According to ωB97M-V/SMD//B3LYP-D4, the first intermediate in the aqueous cleavage of the Si-F bond of SiF3-F by H3PO4 (3 further explicit waters, etchant at 1 mol/L, associative path; at this point: adduct) has a WBI of the Si–F bond to the leaving group of 0.53, an IAO partial charge of the central Si of 2.07 e, a leaving F atom charge (IAO) of -0.63 e and a Si-O Wiberg bond order (new bond) of 0.61.

According to ωB97M-V/SMD//B3LYP-D4, the intermediate in the aqueous cleavage of the Si-F bond of Si(OH)3-F by water (3 further explicit waters, in pure water, associative path; at this point: adduct) has a WBI of the Si–F bond to the leaving group of 0.48, an IAO partial charge of the central Si of 1.92 e and a leaving F atom charge (IAO) of -0.66 e.

At the ωB97M-V/SMD//B3LYP-D4 level, the second transition state in the aqueous cleavage of the Si-F bond of SiH3-F by water (3 further explicit waters, in pure water, associative path; at this point: 2 H transfers) shows a WBI of the Si–F bond to the leaving group of 0.42, an IAO partial charge of the central Si of 1.07 e and a leaving F atom charge (IAO) of -0.70 e.

At the ωB97M-V/SMD//B3LYP-D4 level, the first transition state in the aqueous cleavage of the Si-F bond of Si(OSiH3)(OH)2-F (a cluster model of fluorinated SiO2) by acid hydrolysis with H3O⁺ (3 further explicit waters, etchant at 1 mol/L, associative path; at this point: Si-O forms) shows a WBI of the Si–F bond to the leaving group of 0.57, an IAO partial charge of the central Si of 1.97 e, a leaving F atom charge (IAO) of -0.61 e and a Wiberg bond order (WBO) of the forming silicon–oxygen bond of 0.21.

According to ωB97M-V/SMD//B3LYP-D4, the intermediate in the aqueous cleavage of the Si-F bond of SiH(SiH3)2-F (a cluster model of silicon after a halogen's etch) by acid hydrolysis with H3O⁺ (3 further explicit waters, etchant at 1 mol/L, associative path; at this point: adduct) has a WBI of the Si–F bond to the leaving group of 0.47, an IAO partial charge of the central Si of 0.69 e, a leaving F atom charge (IAO) of -0.59 e and a Si-O Wiberg bond order (new bond) of 0.20.

At the ωB97M-V/SMD//B3LYP-D4 level, the second transition state in the aqueous cleavage of the Si-F bond of Si(OH)3-F by OH⁻ (3 further explicit waters, etchant at 1 mol/L, associative path; at this point: Si-F breaks) shows a WBI of the Si–F bond to the leaving group of 0.24, an IAO partial charge of the central Si of 1.90 e and a leaving F atom charge (IAO) of -0.66 e.

At the ωB97M-V/SMD//B3LYP-D4 level, the intermediate in the aqueous cleavage of the Si-F bond of Si(OH)F2-F by OH⁻ (3 further explicit waters, etchant at 1 mol/L, associative path; at this point: adduct) shows a WBI of the Si–F bond to the leaving group of 0.58, an IAO partial charge of the central Si of 1.99 e and a leaving F atom charge (IAO) of -0.61 e.

According to ωB97M-V/SMD//B3LYP-D4, the third transition state in the aqueous cleavage of the Si-F bond of Si(OH)3-F by water (helped by NH3) (3 further explicit waters, etchant at 1 mol/L, associative path; at this point: Si-F breaks) has a WBI of the Si–F bond to the leaving group of 0.18, an IAO partial charge of the central Si of 1.92 e and a leaving F atom charge (IAO) of -0.72 e.